DFT results

compound, space group, system, method, volume [Å³ per atom]
monoclinic AlB₄N₄P, #8, under an applied pressure of 5 GPa, rev-vdW-DF2, 9.5
HgPb, R-3m, -, MACE-MPA-0 (machine-learned potential), 28.9